First-principles data

ordered SnS0.25Se1.75 [No. 6] was studied in PBE+D3(BJ), where its density of states within about 0.4 eV of the Fermi level equals 0.227 states/eV per atom.
AgAu2Sn3 [No. 167] was studied in DFT-PBE, where its density of states within about 0.4 eV of the Fermi level equals 0.375 states/eV per atom.
TiMoN2 [P-3m1] was studied in DFT-PBEsol, where its density of states within about 0.4 eV of the Fermi level equals 0.396 states/eV per atom.
Within vdW-DF-cx, CoMn2NiP2 [No. 11] is found to have a density of states within about 0.4 eV of the Fermi level of 0.597 states/eV per atom, a spin polarisation near the Fermi level of -40.12 % and a largest spin moment on one atom of 2.468 μB.
ordered Na0.5Li0.5Ni2O3 [No. 164] was studied in revPBE (remark: doubtful), where its density of states within about 0.4 eV of the Fermi level equals 0.671 states/eV per atom, its spin polarisation near the Fermi level equals -3.32 % and its largest spin moment on one atom equals 1.075 μB.
Hf4S5SeTe2 [P3m1] (at 2 GPa) was studied in DFT-r2SCAN, where its density of states within about 0.4 eV of the Fermi level equals 0.345 states/eV per atom.
W2F5 [P4/mmm] was studied in DFT-PBEsol, where its density of states within about 0.4 eV of the Fermi level equals 0.778 states/eV per atom, its shear modulus (Hill average) equals 32.23 GPa, its Young's modulus (Hill average) equals 88.18 GPa, its highest zone-centre vibration of the computed cell equals 731.4 cm⁻¹ and its Poisson's ratio (Hill average) equals 0.368.
ordered Cu3Sn0.5Si0.25Ge0.25 [No. 42] was studied in DFT-r2SCAN, where its density of states within about 0.4 eV of the Fermi level equals 0.248 states/eV per atom.
ordered In1.5Ga0.5NAs [No. 115] (biaxially strained by -2% in the (100) plane) was studied in DFT-PBEsol, where its density of states within about 0.4 eV of the Fermi level equals 0.158 states/eV per atom, its energy relative to the unstrained cell equals 4.871 meV/atom and its mean in-plane stress, positive in tension equals -2.424 GPa.
WTa3SeTe7 [Pm] was studied in DFT (LDA), where its density of states within about 0.4 eV of the Fermi level equals 0.539 states/eV per atom.
W2Ti2SSe7 [Pm] was studied in PBE+SOC, where its density of states within about 0.4 eV of the Fermi level equals 0.309 states/eV per atom.
Within DFT (LDA), OsRh3B8 [Amm2] is found to have a density of states within about 0.4 eV of the Fermi level of 0.407 states/eV per atom.
Within r²SCAN+rVV10, GaB5N5Sb [P3m1] is found to have a density of states within about 0.4 eV of the Fermi level of 0.258 states/eV per atom.
FeNiO2 [No. 12] was studied in DFT-PBE (remark: doubtful), where its density of states within about 0.4 eV of the Fermi level equals 0.708 states/eV per atom.
Within DFT-PBE, MoO6Re [No. 90] is found to have a density of states within about 0.4 eV of the Fermi level of 0.163 states/eV per atom.
Al8Cu2PtRu [No. 21] was studied in DFT-PBE, where its density of states within about 0.4 eV of the Fermi level equals 0.443 states/eV per atom.
Within DFT (LDA), TaWMo2Se8 [Pmm2] (+2.25% biaxial strain in the (010) plane) is found to have a density of states within about 0.4 eV of the Fermi level of 0.246 states/eV per atom.
Within AM05, Pd3P [Pnma] is found to have a density of states within about 0.4 eV of the Fermi level of 0.383 states/eV per atom.
Bi2CsLaO7 [No. 123] was studied in WC (remark: doubtful), where its density of states within about 0.4 eV of the Fermi level equals 0.131 states/eV per atom.
Within DFT-PBEsol, In6N5P [No. 156] (biaxially strained by +1.6% in the (0001) plane) is found to have a density of states within about 0.4 eV of the Fermi level of 0.065 states/eV per atom, an energy relative to the unstrained cell of 5.293 meV/atom and a mean in-plane stress, positive in tension of 3.208 GPa.
SnGeSi [Pmm2] (-0.75% uniaxial strain along [001]) was studied in SCAN, where its density of states within about 0.4 eV of the Fermi level equals 0.078 states/eV per atom, its energy relative to the unstrained cell equals 0.338 meV/atom and its uniaxial stress, positive in tension equals -0.611 GPa.
Within DFT-PBEsol, ordered TiTa0.5Nb0.5B4 [No. 47] is found to have a density of states within about 0.4 eV of the Fermi level of 0.248 states/eV per atom.
Within DFT-PBEsol, ordered Sn0.25Ge1.75C [No. 8] is found to have a density of states within about 0.4 eV of the Fermi level of 0.143 states/eV per atom.
VWO5 [Pmn21] was studied in WC, where its density of states within about 0.4 eV of the Fermi level equals 0.149 states/eV per atom, its spin polarisation near the Fermi level equals 39.91 % and its largest spin moment on one atom equals 0.783 μB.
NbTi2W3N6 [P3m1] (at 10 GPa) was studied in DFT-PBE, where its density of states within about 0.4 eV of the Fermi level equals 0.395 states/eV per atom.
Within DFT-PBEsol, S8Ti5Tl [No. 12] (biaxially strained by +2.4% in the (001) plane) is found to have a density of states within about 0.4 eV of the Fermi level of 0.620 states/eV per atom, an energy relative to the unstrained cell of 7.817 meV/atom and a mean in-plane stress, positive in tension of 2.828 GPa.
Within DFT-r2SCAN, CMoN2Ti2 [No. 164] (+0.8% uniaxial strain parallel to [1-100]) is found to have a density of states within about 0.4 eV of the Fermi level of 0.391 states/eV per atom, an energy relative to the unstrained cell of 0.785 meV/atom and a uniaxial stress, positive in tension of 3.420 GPa.
Within DFT-r2SCAN, NbS5Se3W3 [No. 156] is found to have a density of states within about 0.4 eV of the Fermi level of 0.232 states/eV per atom.
Within DFT-r2SCAN, C6Nb5 [No. 193] is found to have a density of states within about 0.4 eV of the Fermi level of 0.300 states/eV per atom.
LiV2O4 [Fd-3m] was studied in DFT-PBEsol, where its density of states within about 0.4 eV of the Fermi level equals 0.650 states/eV per atom, its spin polarisation near the Fermi level equals 63.19 % and its largest spin moment on one atom equals 0.952 μB.
Ag9AuInSb [No. 6] was studied in vdW-DF-cx, where its density of states within about 0.4 eV of the Fermi level equals 0.265 states/eV per atom.
Within DFT-r2SCAN, C3Hf8N3 [No. 8] (Cm ordering, 67% unlike pairs) is found to have a density of states within about 0.4 eV of the Fermi level of 0.405 states/eV per atom and an energy relative to the C2/m order with 33% unlike pairs of -21.16 meV/atom.